DFT results

Within hybrid DFT (HSE06), a Ga vacancy containing 2 extra H near the interface of an amorphous Al₂O₃ film on amorphous InGa₃Zn₂O₈ (2.2 Å into the a-InGa₃Zn₂O₈ from interface 1) (remark: one site in one model; includes a wider rearrangement of the stack; not checked against measurements) is found to have a reaction energy of passivation with H₂ as the atomic reservoir, EF at midgap of amorphous InGa₃Zn₂O₈ (negative if exothermic) of -4.14 eV. the gas-phase dissociative electron attachment e⁻ + NbF4(NHMe) → NbF3(NHMe) + F⁻ was studied in B2GP-PLYP-D3(BJ)//ωB97X-D3(BJ) (remark: not checked against measurements), where its thermodynamic energy threshold E_thr at 0 K equals 2.07 eV. a free-standing (111) slab of polar orthorhombic (Pca21) ZrO₂ with 2 cation layers (bulk P ∥ c, 1×2 cell, 1 × (O²⁻ addition at the +P face, O²⁻ removal at the −P face) per 92 Å² cell, ±P as cut) was studied in PBEsol on r²SCAN+rVV10 geometries (remark: not checked against measurements; the film left that phase as it relaxed, and what it became depends on the search), where its surface excess energy per unit area relative to the parent crystal, averaged over both sides equals 1.036 J m-2, its energy with respect to the bulk monoclinic (P21/c) phase equals 792.0 meV per cation, its per-pair energy of adding charges to the surfaces of the bare film (negative means energetically favourable) equals -1.539 eV and its vacuum level difference between the polar faces (positive minus negative) equals 0.03 eV. Within HISS, N on Si's site near the interface of pseudomorphic Si0.75Ge0.25 on Si(001) (3.7 Å from interface 1 on the Si side) (remark: one site in one model; the same calculation in HSE06 missed its lab check) is found to have a (+1/0) charge transition level above the VBM of Si₀.₇₅Ge₀.₂₅ of 0.19 eV and a (0/-1) charge transition level above the VBM of Si₀.₇₅Ge₀.₂₅ of 0.91 eV. A Sr substitutional on Ga (Sr_Ga) in zinc-blende gallium(III) arsenide [No. 216] (charge state -1, off-center Sr, free-carrier scattering neglected, defect concentration 1×10²⁰ cm⁻³) was studied in HSE06 (partly with r²SCAN force constants) + T-matrix and Boltzmann transport (remark: the same calculation in r2SCAN missed its lab check on dopants that give free carriers; the defect's scattering is probably a little low; from a small supercell, whose images affect the defect strongly), where its lattice thermal conductivity at room temperature with defect scattering from force-constant changes only equals 18.1 W/(m·K). Within collision-limit rate theory on r²SCAN-D4//ωB97X-D3(BJ), the ligand-exchange channel of the gas-phase ZrF₄ + SiH₃N(CH₃)₂ reaction leading to Zr(N(CH₃)₂)F₃ + SiH₃F (remark: not checked against measurements; no saddle was found, and the real rate may be far lower; a second search found a slower path, over a saddle) is found to have a log10 of the upper-bound bimolecular rate constant in cm³/(molecule·s) at 100 °C (high-pressure limit) of -12.3, a log10 of the upper-bound bimolecular rate constant in cm³/(molecule·s) at 200 °C (high-pressure limit) of -11.6, a log10 of the upper-bound bimolecular rate constant in cm³/(molecule·s) at 300 °C (high-pressure limit) of -11.2 and a log10 of the upper-bound bimolecular rate constant in cm³/(molecule·s) at 400 °C (high-pressure limit) of -10.9. Within r²SCAN ΔSCF on r²SCAN+rVV10 geometries, an N atom (in C6H18N3Zr; bonded to 2 C and Zr; one of 3 alike) of the adsorbed product of the step Si-H* + Zr(NMe2)4 → Si-Zr(NMe2)3* + HNMe2 on H-terminated Si(100)-(2×1) (one H per dimer atom) (surface coverage 0.85 nm⁻²) (remark: not checked against measurements; the product may have lower forms) is found to have a nitrogen 1s binding energy minus that of nitrogen bonded to 2 carbon atoms and one zirconium atom in gaseous Zr(NMe2)4 of 0.10 eV, an initial-state ΔBE of N 1s (reference: N bonded to 2 C and Zr in Zr(NMe2)4 vapor) of 1.37 eV and a final-state (screening) part of the N 1s shift (relative to N bonded to 2 C and Zr in gaseous Zr(NMe2)4) of -1.27 eV. an isolated Mo adatom on Cu(110) under 3% biaxial tensile strain was studied in transition-state theory on RPBE with r²SCAN+rVV10's prefactor (remark: not checked against measurements; the adatom is metastable, as it's lower once it enters or rearranges the surface; the prefactor is assumed, and may be tenfold off), where its exchange rate per path with a surface atom at 25 °C equals 2e+09 s⁻¹, its exchange rate per path with a surface atom at 100 °C equals 7.5e+09 s⁻¹ and its exchange rate per path with a surface atom at 250 °C equals 3.4e+10 s⁻¹. An O atom (bonded to 2 In and 2 Zn; 3.59 Å from the defect) at interstitial H (charge -1; as a hydroxyl; nearest metals Zn at 2.3 Å, Zn at 2.5 Å, In at 2.6 Å, In at 2.6 Å and Ga at 3.0 Å) in amorphous InGaZnO₄ quenched at 3 K/ps was studied in HSE06 on r²SCAN geometries (remark: such values missed their lab check; a learned potential made the glass; it may ionize in a larger cell; metals trap two of the electrons, and in HSE06 such forms are almost never as stable as charge +1), where its ¹⁷O quadrupolar coupling constant C_Q equals -3.49 MHz. An N atom (in C7H18NSi, which has no bond to the surface; bonded to H, 2 C and Si; donating an H bond to O) of reacted trimethyl(pyrrolidino)silane (turned into C7H18NSi (with H from the slab, with no bond to the surface)) on TiN(111) covered by 2/3 ML O + 1/3 ML OH, both on the N sites that continue the bulk lattice (surface coverage 1.08 nm⁻²) was studied in r²SCAN on r²SCAN+rVV10 geometries (remark: an idealized termination; other products may be lower; the hole is probably overscreened in this small cell; a charge-transfer final state, so the main line may lie higher), where its Bader atomic charge q(N) in the core-hole final state, hole charge counted equals -1.30 e and its extra electrons in the adsorbate's Bader volumes with the core hole relative to the ground state (overestimate of charge transfer) equals 0.51. Within B2GP-PLYP-D3(BJ)//ωB97X-D3(BJ), the gas-phase dissociation BMe2(NH2) → BMe2 + NH2 (remark: not checked against measurements) is found to have an energy required to break the bond at T = 0 K of 5.76 eV. Within B2GP-PLYP-D3(BJ)//ωB97X-D3(BJ), gaseous SbEt3 (name: triethylantimony) (remark: not checked against measurements) is found to have a first vertical ionization energy of 7.98 eV and an IE_ad of 7.51 eV. Within r²SCAN-D4//ωB97X-D3(BJ), the gas-phase dissociation ScCl → Sc + Cl (remark: not checked against measurements; a ground state's spin is unsure) is found to have an energy required to break the bond at T = 0 K of 4.95 eV. Within r²SCAN+rVV10//rev-vdW-DF2, adsorbed SiH₃F on Mo(321) (remark: the same calculation in rev-vdW-DF2 missed its lab check on binding energies; some starts fell apart, so it may be short-lived) is found to have a free energy of adsorption with harmonic vibrational contributions at 200 °C and 10 Pa of -1.50 eV, a free energy of adsorption with harmonic vibrational contributions at 300 °C and 10 Pa of -1.25 eV and a free energy of adsorption with harmonic vibrational contributions at 400 °C and 10 Pa of -1.00 eV. SiMe4 adsorbed on Ru(0001), with a quarter layer of O in hcp hollows (2×2) (associative (non-dissociative) adsorption at 0.99 nm⁻²) was studied in r²SCAN+rVV10, where its net Bader charge of the adsorbate equals 0.08 e and its adsorbate-induced work function change equals -0.68 eV. a Si dangling bond (backed by two Si and one Ge) near the interface of HfO2/SiO2 on Si0.75Ge0.25(001) strained to Si (0.4 Å into the Si0.75Ge0.25 from interface 1, the upper (001) face of Si0.75Ge0.25 against SiO2, total charge 0, reaction: Si• + H2 → Si-H + H) was studied in RPBE (remark: one path at one site in one model; the released atom ends up bonded, not free; a higher saddle may be missing; the same calculation in HSE06 missed its lab check), where its transition-state energy relative to the isolated neutral dangling bond and gas-phase H₂ equals 1.43 eV. a shorted capacitor of polar (Pca21) Hf0.5Zr0.5O2 (001) between Mo(110) electrodes (8 cation planes thick, ordered alloy, bcc Mo strained to fit the film, single domain, polarization counted from cubic fluorite, with Si in place of all the outermost cations at its top interface, polarized away from the top interface, at the interface that the polarization points away from) was studied in r²SCAN+rVV10 (remark: not checked against measurements; the film reconstructed here), where its d_int (last cation plane of the film to first plane of the electrode) equals 2.75 Å, its rumpling of the electrode's first atomic plane equals 0.38 Å, its net Bader charge on the half of the electrode adjacent to the interface equals 4.66 e/nm², its mean Bader charge q_Bader of the film's outermost O equals -1.42 e and its max. height of film O above the film's terminating cation layer equals 1.57 Å. A H interstitial defect neighboring a Mg substitutional on Ti (Hᵢ–Mg_Ti) in anatase titania (ground-state configuration in each charge state) was studied in DD-r²SCAN (remark: not checked against measurements), where its min eig(Pij), elastic dipole tensor, q = -1, EF − E_VBM = 0 (positive for expansion) equals 3.3 eV, its P2 (principal elastic dipole components ordered P1 ≤ P2 ≤ P3, positive = expansive), q = -1, EF = E_VBM equals 7.9 eV and its largest principal elastic dipole component, q = -1, Fermi level referenced to and set at the VBM (positive sign for lattice dilation) equals 12.5 eV. Ni migration by the vacancy mechanism in TiB2 [P6/mmm] (on Ti's site, paired with a vacancy of Ti) was studied in RPBE on r²SCAN geometries (remark: not checked against measurements; may not be converged with the cell's size), where its Eb(solute–vacancy), with Eb > 0 for attraction equals 0.09 eV. Within hybrid DFT (HSE06), an N vacancy near the interface of Si2N2O on Si(001) (2.6 Å into the amorphous Si2N2O from interface 2, at a site bonded to 3 Si) (remark: one site in one model; the defect moves or rebonds away from this site; a lower state of another sort isn't counted; this method missed its lab check) is found to have an effective U for charge state 0 of 0.50 eV. Vacancy-mediated S diffusion on the O sublattice in monoclinic hafnium dioxide (path: the lowest for long-range travel within one plane, charge 0) was studied in hybrid DFT (HSE06) (remark: not checked against measurements), where its migration barrier Em equals 3.11 eV. Within PBEsol on HSE06 geometries, F on N's site in wurtzite GaN [P63mc] (charge +1, spin 1/2, about Cs symmetry, nucleus: N with 4 Ga at 1.91 to 1.97 Å, 3.77 Å from the atom with the most spin, mean of 2 alike) (remark: this charge is never the stable one) is found to have an isotropic part of the nitrogen-14 hyperfine tensor of 7.95 MHz, an axial part b of the ¹⁴N hyperfine interaction (A∥ = a_iso + 2b) of 0.69 MHz, a quadrupolar coupling constant CQ for nitrogen-14 of 0.41 MHz and an atomic spin population (Voronoi partitioning) of 0.018 electrons. Within r²SCAN-D4//ωB97X-D3(BJ), the gas-phase dissociative electron attachment e⁻ + GaH3(OMe2) → GaH2(OMe2) + H⁻ (remark: not checked against measurements) is found to have a thermodynamic energy threshold E_thr at 0 K of 2.74 eV. Within r²SCAN-D4//ωB97X-D3(BJ), the gas-phase protolysis Pt(acac)2 + CH3OH → Pt(CH3O)(acac) + Hacac (Hacac: acetylacetone (enol), acac: acetylacetonate) (remark: the same calculation in ωB97M-V missed its lab check on transition metals' reaction enthalpies) is found to have an enthalpy of reaction at 298 K of 195.2 kJ mol⁻¹.